[r²SCAN+rVV10//rev-vdW-DF2] BH3* → BH2* + H* on Mo(110) precovered with 10.7 F/nm², surface cell area 1.12 nm² (remark: the same calculation in rev-vdW-DF2 missed its lab check on clean surfaces' barriers; the layer has a lower arrangement that the search missed; the layer rearranges into a higher form than its reference, and a lower one may exist): ΔETS relative to the clean surface (gas-phase reference for both) = 0.24 eV
[RPBE//rev-vdW-DF2] the reaction Al(CH3)3* → Al(CH3)2* + CH3* on Al/Ni-terminated NiAl(110) precovered with 1.8 (Cp) per nm², 1.64 nm² cell (remark: the clean surface's cell may differ in width): ΔETS relative to the clean surface (gas-phase reference for both) = 0.23 eV
[RPBE//rev-vdW-DF2] the reaction HCOOH* → HCO* + OH* on Ru(0001) precovered with 1.3 (EtCp) per nm², 1.59 nm² cell (remark: the clean surface's cell may differ in width): ΔETS relative to the clean surface (gas-phase reference for both) = 0.09 eV
[rev-vdW-DF2] splitting of Al(CH3)3* into Al(CH3)2* and CH3* on the aluminum-terminated (001) face of theta-CuAl2 already bearing 2.2 acetylacetonate groups per square nanometer, 1.83 nm² cell, acac: acetylacetonate (remark: this method missed its lab check on clean surfaces' barriers; the layer has a lower arrangement that the search missed; the layer rearranges into a higher form than its reference, and a lower one may exist; the barrier may be too low, as DFT didn't follow the whole path; getting through the layer probably has a higher barrier; it binds differently on the clean surface; the clean surface's cell may differ in width): ΔETS relative to the clean surface (gas-phase reference for both) = 1.32 eV
[RPBE//rev-vdW-DF2] elementary step H2* + Cl* ⟶ HCl* + H* on Cl-precovered Rh(111) at 7.0 Cl per nm², surface cell area 1.01 nm² (remark: it binds differently on the clean surface; the clean surface's value is doubtful): ΔETS relative to the clean surface (gas-phase reference for both) = 1.19 eV
[optB88-vdW//rev-vdW-DF2] reaction Ir(MeCp)(cod)* → Ir(cyclo[CCH2CH2CHCHCH2CH2CH])(MeCp)* + H* on Ir(111) precovered with 5.6 NH per nm², 1.61 nm² cell, cod: 1,5-cyclooctadiene (remark: the same calculation in rev-vdW-DF2 missed its lab check on clean surfaces' barriers; the layer has a lower arrangement that the search missed; the search may have missed a lower arrangement of the layer; it binds differently on the clean surface; the clean surface's value is doubtful): ΔETS relative to the clean surface (gas-phase reference for both) = 0.74 eV
[rev-vdW-DF2] fragmentation of surface-bound Co(CO)(NO) into surface-bound Co(NO) and CO on CoSi(100) with Co/Si termination and a pre-existing Si adlayer of 15.4 atoms nm⁻², surface cell area 1.17 nm² (remark: this method missed its lab check on clean surfaces' barriers; the clean surface was searched harder than the layer): ΔETS relative to the clean surface (gas-phase reference for both) = 1.00 eV
[r²SCAN+rVV10//rev-vdW-DF2] reaction Si2H6* → 2 SiH3* on Si-terminated tetragonal MoSi2(112) precovered with 12.1 O per nm², surface cell area 1.24 nm² (remark: the same calculation in rev-vdW-DF2 missed its lab check on clean surfaces' barriers; the layer has a lower arrangement that the search missed; the surface itself rearranges; the layer rearranges into a lower form than its reference; may include a further rebuilding of the surface; only an estimate, as no saddle converged; it binds differently on the clean surface): ΔETS relative to the clean surface (gas-phase reference for both) = 1.41 eV